Calculated properties

TaCsSe3 in P6_3/mmc; PBE; net magnetic moment: 0.00 μB/atom
LaCa2SbO6 in P2_1/c; r2SCAN; net magnetic moment: 0.00 μB/atom
WNb3TiSb4 in Cm; PBE; net magnetic moment: 0.00 μB/atom
Heusler Co2MnSi in Fm-3m; r2SCAN; net magnetic moment: 1.25 μB/atom; vs expt.: saturation moment per atom = 1.25 μB (L2_1 Heusler)